We ran r2SCAN+rVV10 on Cl6 Na1 Ru1 Tl1 in C2 and found that its Tl 6s electron count per atom (filled states) is 1.9, its Tl 6s-band center vs. VBM (occupied states) is -3.50 eV, its Tl 6p electron count per atom (filled states) is 0.8, its Ru 4d electron count per atom (filled states) is 6.3, its Ru 4d-band center vs. VBM (occupied states) is -3.37 eV and its Cl 3p electron count per atom (filled states) is 5.4.

When Rb5LaO4 in Pmmn is calculated with r2SCAN+rVV10, the O 2p electron count per atom (filled states) is 5.1 and the O 2p-band center vs. VBM (occupied states) is -0.86 eV.

When Bi2 Na3 Sb1 Sr3 in P-62m is calculated with r2SCAN+rVV10, the Sb 5p electron count per atom (filled states) is 4.8 and the Sb 5p-band center vs. VBM (occupied states) is -1.27 eV.

We ran r2SCAN+rVV10 on BiHgTeI in P3m1 and found that its Bi 6s electron count per atom (filled states) is 2.0, its Bi 6s-band center vs. VBM (occupied states) is -10.65 eV, its Bi 6p electron count per atom (filled states) is 2.5, its Hg 5d electron count per atom (filled states) is 10, its Hg 5d-band center vs. VBM (occupied states) is -5.10 eV and its Te 5s electron count per atom (filled states) is 1.9.

When Mg2 Pt1 Sn2 in C2/m is calculated with r2SCAN, the Pt 5d electron count per atom (filled states) is 9.2, the centre of gravity of the occupied Pt 5d states with respect to the Fermi energy is -3.75 eV, the Sn 5s electron count per atom (filled states) is 1.6, the centre of gravity of the occupied Sn 5s states with respect to the Fermi energy is -7.58 eV, the Sn 5p electron count per atom (filled states) is 3.3 and the centre of gravity of the occupied Sn 5p states with respect to the Fermi energy is -3.08 eV.

When Mg4 Pd1 Pt1 Si2 in P-6m2 is calculated with r2SCAN, the Pd 4d electron count per atom (filled states) is 9.4, the centre of gravity of the occupied Pd 4d states with respect to the Fermi energy is -4.60 eV, the Pt 5d electron count per atom (filled states) is 9.2, the centre of gravity of the occupied Pt 5d states with respect to the Fermi energy is -4.85 eV, the Si 3p electron count per atom (filled states) is 3.7 and the centre of gravity of the occupied Si 3p states with respect to the Fermi energy is -3.87 eV.

We ran r2SCAN on Au1 Ga2 Ge1 Sr1 in Imm2 and found that its Au 5d electron count per atom (filled states) is 9.6, its centre of gravity of the occupied Au 5d states with respect to the Fermi energy is -5.25 eV, its Ga 4s electron count per atom (filled states) is 1.3, its centre of gravity of the occupied Ga 4s states with respect to the Fermi energy is -6.18 eV, its Ga 4p electron count per atom (filled states) is 2.3 and its centre of gravity of the occupied Ga 4p states with respect to the Fermi energy is -3.31 eV.

When Sb1 Sr3 in Pnma is calculated with r2SCAN+rVV10, the Sb 5s electron count per atom (filled states) is 1.8, the centre of gravity of the occupied Sb 5s states with respect to the Fermi energy is -9.21 eV, the Sb 5p electron count per atom (filled states) is 4.9 and the centre of gravity of the occupied Sb 5p states with respect to the Fermi energy is -2.41 eV.

When Ni3Cu3Al2 in Pmmm is calculated with r2SCAN, the Ni 3d electron count per atom (filled states) is 8.9, the centre of gravity of the occupied Ni 3d states with respect to the Fermi energy is -2.04 eV, the Cu 3d electron count per atom (filled states) is 9.7, the centre of gravity of the occupied Cu 3d states with respect to the Fermi energy is -3.60 eV, the Al 3p electron count per atom (filled states) is 2.5 and the centre of gravity of the occupied Al 3p states with respect to the Fermi energy is -4.52 eV.

We ran r2SCAN on Ag3 Ca2 Pd1 in Cm and found that its Pd 4d electron count per atom (filled states) is 9.7, its centre of gravity of the occupied Pd 4d states with respect to the Fermi energy is -2.42 eV, its Ag 4d electron count per atom (filled states) is 9.9 and its centre of gravity of the occupied Ag 4d states with respect to the Fermi energy is -4.91 eV.

We ran r2SCAN+rVV10 on C15H13N3O4 in P21 and found that its C 2p electron count per atom (filled states) is 2.7, its C 2p-band center vs. VBM (occupied states) is -5.07 eV, its H 1s electron count per atom (filled states) is 0.7, its H 1s-band center vs. VBM (occupied states) is -6.00 eV, its O 2p electron count per atom (filled states) is 4.4 and its O 2p-band center vs. VBM (occupied states) is -3.94 eV.

When Nd1 Ni9 Si2 in I41/amd is calculated with r2SCAN, the Nd 5d electron count per atom (filled states) is 2.4, the centre of gravity of the occupied Nd 5d states with respect to the Fermi energy is -2.84 eV, the Ni 3d electron count per atom (filled states) is 8.9, the centre of gravity of the occupied Ni 3d states with respect to the Fermi energy is -1.98 eV, the Si 3p electron count per atom (filled states) is 3.1 and the centre of gravity of the occupied Si 3p states with respect to the Fermi energy is -4.77 eV.

We ran r2SCAN on Co2 Cu1 La6 in Immm and found that its La 5d electron count per atom (filled states) is 2.4, its centre of gravity of the occupied La 5d states with respect to the Fermi energy is -1.50 eV, its La 4f electron count per atom (filled states) is 0.2, its centre of gravity of the occupied La 4f states with respect to the Fermi energy is -1.27 eV, its Co 3d electron count per atom (filled states) is 7.9 and its centre of gravity of the occupied Co 3d states with respect to the Fermi energy is -1.62 eV.

When Hf6Sn2P in P-62m is calculated with r2SCAN, the Hf 5d electron count per atom (filled states) is 3.1, the centre of gravity of the occupied Hf 5d states with respect to the Fermi energy is -2.11 eV, the Sn 5s electron count per atom (filled states) is 1.2, the centre of gravity of the occupied Sn 5s states with respect to the Fermi energy is -8.42 eV, the Sn 5p electron count per atom (filled states) is 3.0 and the centre of gravity of the occupied Sn 5p states with respect to the Fermi energy is -3.17 eV.

When C18H4F10O6 in Aea2 is calculated with r2SCAN+rVV10, the F 2p electron count per atom (filled states) is 5.2 and the F 2p-band center vs. VBM (occupied states) is -5.98 eV.

We ran r2SCAN+U on Mg1 Nb4 O12 V1 in P1 and found that its Nb 4d electron count per atom (filled states) is 2.5, its Nb 4d-band center vs. VBM (occupied states) is -6.03 eV, its V 3d electron count per atom (filled states) is 3.4, its V 3d-band center vs. VBM (occupied states) is -1.29 eV, its O 2p electron count per atom (filled states) is 4.9 and its O 2p-band center vs. VBM (occupied states) is -4.80 eV.

When TaRhPt2 in I4/mmm is calculated with r2SCAN, the Ta 5d electron count per atom (filled states) is 3.8, the centre of gravity of the occupied Ta 5d states with respect to the Fermi energy is -3.58 eV, the Rh 4d electron count per atom (filled states) is 8.3, the centre of gravity of the occupied Rh 4d states with respect to the Fermi energy is -2.72 eV, the Pt 5d electron count per atom (filled states) is 8.8 and the centre of gravity of the occupied Pt 5d states with respect to the Fermi energy is -4.01 eV.

When N6 Ta1 Zr5 in C2/m is calculated with r2SCAN, the Zr 4d electron count per atom (filled states) is 2.5, the centre of gravity of the occupied Zr 4d states with respect to the Fermi energy is -4.40 eV, the Ta 5d electron count per atom (filled states) is 3.3, the centre of gravity of the occupied Ta 5d states with respect to the Fermi energy is -4.32 eV, the N 2p electron count per atom (filled states) is 4.1 and the centre of gravity of the occupied N 2p states with respect to the Fermi energy is -5.63 eV.

When Ag2 Mn3 S6 in C2/m is calculated with r2SCAN, the Ag 4d electron count per atom (filled states) is 9.8, the centre of gravity of the occupied Ag 4d states with respect to the Fermi energy is -3.83 eV, the Mn 3d electron count per atom (filled states) is 5.2, the centre of gravity of the occupied Mn 3d states with respect to the Fermi energy is -3.64 eV, the S 3p electron count per atom (filled states) is 4.8 and the centre of gravity of the occupied S 3p states with respect to the Fermi energy is -3.56 eV.

We ran r2SCAN on Al3 Ca3 Rh1 Si2 in P-62m and found that its Rh 4d electron count per atom (filled states) is 8.6, its centre of gravity of the occupied Rh 4d states with respect to the Fermi energy is -2.16 eV, its Al 3p electron count per atom (filled states) is 2.4, its centre of gravity of the occupied Al 3p states with respect to the Fermi energy is -2.96 eV, its Si 3p electron count per atom (filled states) is 3.6 and its centre of gravity of the occupied Si 3p states with respect to the Fermi energy is -2.06 eV.

We ran r2SCAN on La6Zn5Sn in Cmmm and found that its Sn 5s electron count per atom (filled states) is 1.4, its centre of gravity of the occupied Sn 5s states with respect to the Fermi energy is -7.17 eV, its Sn 5p electron count per atom (filled states) is 2.9 and its centre of gravity of the occupied Sn 5p states with respect to the Fermi energy is -1.70 eV.

We ran r2SCAN on CmO(OH) in P21/m and found that its occupation number n_6d per Cm atom is 1.2, its center of gravity of occupied Cm 6d states relative to the valence band edge E_v is -3.08 eV, its occupation number n_5f per Cm atom is 7.1, its center of gravity of occupied Cm 5f states relative to the valence band edge E_v is -0.78 eV, its O 2p electron count per atom (filled states) is 4.9 and its O 2p-band center vs. VBM (occupied states) is -2.99 eV.

When In3 La6 Pd1 in P21/m is calculated with r2SCAN, the In 5s electron count per atom (filled states) is 1.2, the centre of gravity of the occupied In 5s states with respect to the Fermi energy is -5.36 eV, the In 5p electron count per atom (filled states) is 2.0 and the centre of gravity of the occupied In 5p states with respect to the Fermi energy is -1.44 eV.

When PdPtZn in I4mm is calculated with r2SCAN, the Pd 4d electron count per atom (filled states) is 9.5, the centre of gravity of the occupied Pd 4d states with respect to the Fermi energy is -2.72 eV, the Pt 5d electron count per atom (filled states) is 9.2, the centre of gravity of the occupied Pt 5d states with respect to the Fermi energy is -2.98 eV, the Zn 3d electron count per atom (filled states) is 10 and the centre of gravity of the occupied Zn 3d states with respect to the Fermi energy is -7.23 eV.

We ran r2SCAN on Cu5 Ga1 Pd6 in Cmmm and found that its Ga 4p electron count per atom (filled states) is 2.2 and its centre of gravity of the occupied Ga 4p states with respect to the Fermi energy is -4.14 eV.

When Ag2 Ir1 Na3 O6 in C2/m is calculated with r2SCAN, the Ag 4d electron count per atom (filled states) is 9.6, the centre of gravity of the occupied Ag 4d states with respect to the Fermi energy is -3.12 eV, the Ir 5d electron count per atom (filled states) is 6.1, the centre of gravity of the occupied Ir 5d states with respect to the Fermi energy is -5.28 eV, the O 2p electron count per atom (filled states) is 5.0 and the centre of gravity of the occupied O 2p states with respect to the Fermi energy is -3.50 eV.

When Bi3 Mo1 O7 in C2 is calculated with r2SCAN+U, the Bi 6s electron count per atom (filled states) is 1.8, the Bi 6s-band center vs. VBM (occupied states) is -8.93 eV, the Bi 6p electron count per atom (filled states) is 1.3, the Bi 6p-band center vs. VBM (occupied states) is -4.46 eV, the Mo 4d electron count per atom (filled states) is 3.5 and the Mo 4d-band center vs. VBM (occupied states) is -4.66 eV.

We ran r2SCAN+U on B-phase VO2 and found that its V 3d electron count per atom (filled states) is 3.0, its centre of gravity of the occupied V 3d states with respect to the Fermi energy is -4.08 eV, its O 2p electron count per atom (filled states) is 4.8 and its centre of gravity of the occupied O 2p states with respect to the Fermi energy is -4.61 eV.

When ZrGaAl in P-6m2 is calculated with r2SCAN, the Zr 4d electron count per atom (filled states) is 3.2, the centre of gravity of the occupied Zr 4d states with respect to the Fermi energy is -2.17 eV, the Ga 4s electron count per atom (filled states) is 0.9, the centre of gravity of the occupied Ga 4s states with respect to the Fermi energy is -7.96 eV, the Ga 4p electron count per atom (filled states) is 2.4 and the centre of gravity of the occupied Ga 4p states with respect to the Fermi energy is -3.49 eV.

We ran r2SCAN on LaNiRhGa2 in P4/nmm and found that its La 5d electron count per atom (filled states) is 2.0, its centre of gravity of the occupied La 5d states with respect to the Fermi energy is -2.73 eV, its La 4f electron count per atom (filled states) is 0.2, its centre of gravity of the occupied La 4f states with respect to the Fermi energy is -1.80 eV, its Ni 3d electron count per atom (filled states) is 8.9 and its centre of gravity of the occupied Ni 3d states with respect to the Fermi energy is -1.88 eV.

We ran r2SCAN on Cr4 In1 Na1 S8 in F-43m and found that its In 5s electron count per atom (filled states) is 1.0, its In 5s-band center vs. VBM (occupied states) is -6.55 eV, its In 5p electron count per atom (filled states) is 1.5, its Cr 3d electron count per atom (filled states) is 4.7, its Cr 3d-band center vs. VBM (occupied states) is -1.82 eV and its S 3p electron count per atom (filled states) is 4.7.

When Al3 Pt1 Sn2 Y3 in P-62m is calculated with r2SCAN, the Y 4d electron count per atom (filled states) is 2.2, the centre of gravity of the occupied Y 4d states with respect to the Fermi energy is -2.65 eV, the Pt 5d electron count per atom (filled states) is 8.9, the centre of gravity of the occupied Pt 5d states with respect to the Fermi energy is -4.37 eV, the Al 3p electron count per atom (filled states) is 2.2 and the centre of gravity of the occupied Al 3p states with respect to the Fermi energy is -3.75 eV.